DFT results

| crystal | symmetry | case | theory | remark | result |
|---|---|---|---|---|---|
| monoclinic ZrO₂ | - | Zr-site Ta (TaZr), charge 0, spin 1/2, about C1 symmetry, nucleus: O with 1 Ta at 2.01 Å and 2 Zr at 2.10 to 2.16 Å, 2.01 Å from the atom with the most spin | HSE | - | isotropic hyperfine interaction with the oxygen-17 nucleus 4.59 MHz; anisotropic part b of the ¹⁷O hyperfine interaction (A∥ = a_iso + 2b) -2.70 MHz; ¹⁷O quadrupole coupling constant -1.52 MHz; asymmetry parameter η 0.81; Voronoi atomic spin population ρ 0.027 electrons; s-projected spin magnetization within the atom's PAW sphere -0.001 electrons |
| α-Al2O3 | R-3c | Hf on Al's site next to a vacancy of O, charge 0, spin 1/2, about C1 symmetry, nucleus: O with 3 Al at 1.83 to 1.96 Å and 1 Hf at 2.14 Å, 2.14 Å from the atom with the most spin | PBEsol on HSE06 geometries | - | isotropic hyperfine interaction with the oxygen-17 nucleus -8.74 MHz; anisotropic part b of the ¹⁷O hyperfine interaction (A∥ = a_iso + 2b) -6.25 MHz; ¹⁷O quadrupole coupling constant 2.46 MHz; Voronoi atomic spin population ρ 0.053 electrons |
| o-HfO₂ | Pca2₁ | Ta-Sr pair (TaHf–SrHf), charge 0, spin 1/2, about C1 symmetry, nucleus: O with 1 O at 2.08 Å and 4 Hf at 2.19 to 2.31 Å, 2.08 Å from the atom with the most spin | DD-PBE0 on HSE06 geometries | this charge is never the stable one; the electron may be partly the host's own | isotropic hyperfine interaction with the oxygen-17 nucleus -70.9 MHz; anisotropic part b of the ¹⁷O hyperfine interaction (A∥ = a_iso + 2b) -58.7 MHz; ¹⁷O quadrupole coupling constant -5.45 MHz; Voronoi atomic spin population ρ 0.355 electrons |